Simulation summary

PBEsol run on tetragonal LuInV₂O₈ (I-4) finished: a-axis lattice constant = 4.925 Å, lattice parameter c = 10.93 Å, ρ_calc = 6.508 g cm⁻³, mean distance to the closest neighbouring atom = 1.816 Å
r2SCAN run on MgZrN2 (R-3m), -1% biaxial strain in the (0001) plane finished: a-axis lattice constant = 3.180 Å, lattice parameter c = 15.42 Å, ρ_calc = 5.293 g cm⁻³, mean distance to the closest neighbouring atom = 2.227 Å, minimum distance from Mg to its nearest neighbors = 2.271 Å, longest Mg bond length in the first coordination shell = 2.271 Å
r2SCAN run on HfCo2Cu (P4/mmm) finished: a-axis lattice constant = 3.825 Å, lattice parameter c = 3.508 Å, ρ_calc = 11.64 g cm⁻³, mean distance to the closest neighbouring atom = 2.595 Å
r2SCAN run on tetragonal germanium disulfide (I-42d), at 6 GPa finished: a-axis lattice constant = 5.052 Å, lattice parameter c = 9.478 Å, ρ_calc = 3.755 g cm⁻³, mean distance to the closest neighbouring atom = 2.202 Å, minimum distance from Ge to its nearest neighbors = 2.202 Å, longest Ge bond length in the first coordination shell = 2.202 Å [lab value: GeS2 (II, I-42d) at ambient pressure: a = 5.48, c = 9.14 Å; GeS2 (orthorhombic, Fdd2) at ambient pressure: density 2.94 g/cm³ (287 K)]
r2SCAN run on monoclinic Pb₂CdSnSe₄ (P2/m) finished: a-axis lattice constant = 7.350 Å, unit-cell parameter b = 4.250 Å, lattice parameter c = 7.394 Å, ρ_calc = 7.331 g cm⁻³, mean distance to the closest neighbouring atom = 2.959 Å, angle between the a and c axes of the conventional cell = 109.5 °
r2SCAN run on Ni2AuCu (P4/mmm) finished: a-axis lattice constant = 3.683 Å, lattice parameter c = 3.686 Å, ρ_calc = 12.55 g cm⁻³, mean distance to the closest neighbouring atom = 2.604 Å
r2SCAN run on trigonal SnGeSi₄ (P3m1), at 1 GPa finished: a-axis lattice constant = 3.985 Å, lattice parameter c = 9.809 Å, ρ_calc = 3.739 g cm⁻³, mean distance to the closest neighbouring atom = 2.401 Å, minimum distance from Ge to its nearest neighbors = 2.403 Å, longest Ge bond length in the first coordination shell = 2.427 Å
PBEsol run on tetragonal In₂BP₃ (I-4m2), biaxial ε∥ = -3.6%, (001) plane finished: a-axis lattice constant = 3.611 Å, lattice parameter c = 17.65 Å, ρ_calc = 4.811 g cm⁻³, mean distance to the closest neighbouring atom = 2.269 Å, minimum distance from B to its nearest neighbors = 2.082 Å, longest B bond length in the first coordination shell = 2.082 Å
r2SCAN run on hexagonal ZrTaNb₄N₆ (P-6m2) finished: a-axis lattice constant = 2.995 Å, lattice parameter c = 16.75 Å, ρ_calc = 9.290 g cm⁻³, mean distance to the closest neighbouring atom = 2.208 Å
r2SCAN run on tetragonal sodium hydrosulfide (I4/m), biaxial ε∥ = -2.4%, (001) plane finished: a-axis lattice constant = 7.131 Å, lattice parameter c = 7.844 Å, ρ_calc = 1.867 g cm⁻³, mean distance to the closest neighbouring atom = 1.860 Å, minimum distance from H to its nearest neighbors = 1.357 Å, longest H bond length in the first coordination shell = 1.357 Å [lab value: unstrained NaHS (R-3m): density 1.79 g/cm³ (298 K)]
PBEsol run on orthorhombic Ag₄Ni (Fmmm) (remark: doubtful: the k-mesh, or the interpolation on it, may be too coarse) finished: a-axis lattice constant = 4.013 Å, unit-cell parameter b = 4.010 Å, lattice parameter c = 19.07 Å
HSE06 run on Cu2ZnSiS2Te2 (C2), +1.5% biaxial strain in the (001) plane finished: a-axis lattice constant = 12.67 Å, unit-cell parameter b = 5.712 Å, lattice parameter c = 5.525 Å, ρ_calc = 4.961 g cm⁻³, mean distance to the closest neighbouring atom = 2.336 Å, minimum distance from Si to its nearest neighbors = 2.175 Å